Calculated properties

Formula & System & Theory & Remark & Oxygen 1s core-level binding energy minus its mean value in the film without defects [eV] \\
\hline
InGaZnO$_{4}$ (amorphous, low density, 4.75 g/cm³) & O atom (of a hydroxyl; neighbours Zn at 2.00 Å (which has 3 O), In at 2.20 Å (5 O), In at 2.36 Å (6 O); H at 0.966 Å; 0.97 Å from the defect) at interstitial H (charge -1; as a hydroxyl; nearest metals Zn at 2.4 Å, In at 2.7 Å, In at 2.8 Å, Zn at 2.9 Å and In at 2.9 Å) & r2SCAN ΔSCF & a learned potential made the glass; metals trap two of the electrons, and in HSE06 such forms are almost never as stable as charge +1; includes a lasting rearrangement of the glass; without the cell's charged background, about 0.2 eV higher per unit of positive charge & 1.24 \\